Simulation summary

With r²SCAN, we obtain for ordered Ta$_{0.5}$Nb$_{0.5}$WC$_{2}$ (P2/m) (+0.5% (100) biaxial strain) a unit cell dimension a of 5.388 Å, a unit-cell parameter b of 3.144 Å, a cell length c of 5.441 Å, a density of 13.20 g/cm3, a nearest-neighbor distance averaged over all atoms of 2.203 Å and a minimum first-shell distance around W of 2.193 Å.